Computed values

Q: What does r²SCAN give for the prismatic stacking fault (PSF) on the (11-20) plane of hexagonal BeO (#186) (R = 1/2[1-101], 30 Å between successive fault planes) (remark: not checked against measurements)?
A: The calculated BGN is 0.349 eV, the valence band maximum relative to that of the perfect crystal is 0.053 eV and the conduction-band-edge shift with respect to the defect-free crystal, ΔE_CBM is -0.296 eV.

Task: estimate the HSE06 result for interstitial O in amorphous In-Ga-Zn oxide (In:Ga:Zn = 1:3:6) (at a site where it rests at charge 0 as a peroxide ion, with O bonded to Ga at 1.92 Å, Zn at 2.23 Å, and O bonded to Ga at 1.92 Å, Ga at 1.94 Å) (remark: a learned potential made the glass; not checked against measurements, and a related check on crystals missed; one site in one model).
Answer: E(0/2-) - E_VBM 1.47 eV

Task: estimate the LAK on r2SCAN geometries result for an In atom (bonded to 5 O; 2.74 Å from the defect) at interstitial H (charge +1; as a hydroxyl; nearest metals In at 2.5 Å, Zn at 2.5 Å, In at 2.7 Å, In at 2.7 Å and Zn at 2.7 Å) in amorphous In-Ga-Zn oxide (In:Ga:Zn = 1:1:2) (remark: such values missed their lab check, which had only other elements; a learned potential made the glass; the sign means little, as η is near 1).
Answer: QCC C_Q for In-115 -182 MHz

Task: estimate the HSE06 result for W_Ga+F near the a-SiO2/a-InGaZnO4 interface (model 2) (in the amorphous InGaZnO4, 2.5 Å away from interface 1) (remark: one site in one model; includes a wider rearrangement of the stack; not checked against measurements).
Answer: F binding energy at fixed charge state q = +2 (free-atom reference, positive = bound) 4.73 eV, Eb(F) at EF = EV of a-InGaZnO4 (vs. free F atom, Eb > 0 means bound) 1.77 eV, detachment energy of fluorine as a free atom when the Fermi level lies at midgap of amorphous InGaZnO4 3.08 eV and F binding energy with EF at the conduction band edge of a-InGaZnO4 (free-atom reference, positive = bound) 4.42 eV

Q: What does r2SCAN-D4//ωB97X-D3(BJ) give for gaseous HfCl2(NH3) (name: amminedichlorohafnium) (remark: not checked against measurements)?
A: The vertical IE is 6.33 eV, the IE_ad is 5.67 eV, the VEA is 0.56 eV, the adiabatic electron affinity (AEA) is 0.57 eV and the vertical detachment energy of the anion is 0.75 eV.

Task: estimate the RPBE//r2SCAN+rVV10 result for the etch step H(g) → H (on the site's own Si), with the surface's Ge-Si parted (the first reaction of H• near the Si-Ge dimer bond of (*Ge)(*GeH)(*Si)SiH) on Si0.5Ge0.5(100)-(2×1), with one H on each dimer atom (at a site where one Si atom starts bonded to H at 1.49, Si at 2.36, Ge at 2.40, Ge at 2.45 Å, 1.22 nm² cell) (remark: not checked against measurements; one random arrangement of the alloy).
Answer: energy of the product relative to the separated reactants -1.01 eV

Task: estimate the r²SCAN result for a Zn atom (bonded to 4 O; 2.81 Å from the defect) at an O vacancy holding one H (charge -1; as H on metal; the missing O was bonded to 4 Zn; nearest metals Zn at 1.9 Å, Zn at 2.1 Å, Zn at 2.1 Å, Zn at 2.8 Å and Zn at 3.0 Å) in In-Ga-Zn oxide (amorphous, 1:1:4 metal atomic ratio) (remark: not checked against measurements; a learned potential made the glass; it may ionize in a larger cell; metals trap two of the electrons, and in HSE06 such forms are almost never as stable as charge +1; without the cell's charged background, about 0.2 eV higher per unit of positive charge; with the core hole its sign may differ).
Answer: initial-state chemical shift of the Zn 1s binding energy from its mean in the defect-free film 0.41 eV and initial-state contribution to the Zn 1s binding energy shift, referenced to the same atom with no defect present 0.11 eV

Task: estimate the r²SCAN result for an O atom (of a hydroxyl; neighbours In at 2.14 Å (which has 6 O), Zn at 2.21 Å (6 O); H at 0.981 Å; 0.98 Å from the defect) at interstitial H (charge +1; as a hydroxyl; nearest metals Zn at 2.5 Å, Zn at 2.5 Å, In at 2.6 Å, In at 2.8 Å and In at 3.1 Å) in glassy InGaZnO4 (remark: such values missed their lab check; a learned potential made the glass; includes a lasting rearrangement of the glass).
Answer: C_Q (e²qQ/h) of ¹⁷O 6.21 MHz and EFG tensor asymmetry 0.73

Task: estimate the HSE06 result for a Si dangling bond (backed by two Si and one O) near the interface of SiO2 on Si(001) (model 3) (0.8 Å from interface 2 on the Si side) (remark: one site in one model; this method failed its lab check).
Answer: spacing of the (q/q−1) and (q+1/q) charge transition levels, U_eff = ε(q/q−1) − ε(q+1/q), at q = 0 0.75 eV

Task: estimate the PBE0-D3(BJ)//ωB97X-D3(BJ) result for cleavage of the RuH2F–F bond in gas-phase RuH2F2 (remark: not checked against measurements; a species has a lower, rearranged form).
Answer: 0 K bond dissociation energy 4.81 eV

Q: What does r2SCAN with HSE06 band edges give for S on Si's site in β-MoSi2 (P6222) (remark: an unsure finite-size correction; a charge may not be stable; unreliable, as a larger cell changes the relaxation energy greatly; this method missed its lab check on levels)?
A: The reorganization energy for electron capture by the q = +1 defect is 0.19 eV and the mean phonon energy of the q → q − 1 electron-capture transition with q = +1 is 21 meV.

Q: What does DLPNO-CCSD(T)/CBS//B3LYP-D4 plus ωB97M-V/SMD solvation give for Si–C bond scission by water in the low-k SiOCH cluster model Si(OSiH3)(OH)2–CH3 under aqueous conditions (extra explicit H2O: 3, medium: pure water, mechanism: direct with no adduct, not the lowest path found) (remark: this method missed its lab check)?
A: The Gibbs energy of activation at 25 °C taken as the largest increase from the reactants or any preceding minimum is 216.3 kJ/mol.

Q: What does r²SCAN give for the asymmetrical 24° grain boundary (-2 -8 10 5)/(-11 5 6 3) of hcp Ru (remark: not checked against measurements)?
A: The interfacial energy of the grain boundary is 2.03 J m⁻².

Task: estimate the DD-PBE0 on HSE06 geometries result for Ga on Al's site in alpha-Al2O3 (R-3c) (charge -1, spin 1/2, about C3 symmetry, nucleus: Al with 6 O at 1.81 to 1.99 Å, 3.67 Å from the atom with the most spin, mean of 3 alike) (remark: this charge is never the stable one).
Answer: aluminum-27 nuclear quadrupole coupling eQV_zz/h -4.00 MHz and net spin within the atom's Voronoi cell 0.002 electrons

Task: estimate the r2SCAN+rVV10 on r2SCAN geometries result for an extra Li atom in amorphous Al2SiO5 (mean over cells' lowest sites) (remark: not checked against measurements; a learned potential made the glass; charge or spin leaves the guest in some cells).
Answer: E(+/0) - E_VBM 4.28 eV

Task: estimate the RPBE//r2SCAN+rVV10 result for the reaction 1/2 Br2(g) → Br(surface) on Br-adsorbed TiN(100) (θ = 5.6 Br/nm², initially adsorbate-free surface) (A = 0.71 nm² per surface cell) (remark: not checked against measurements).
Answer: avg. reaction energy, zero to current coverage -1.59 eV and ΔEr averaged over the coverage interval starting at 2.8 nm⁻² and ending at this coverage -1.41 eV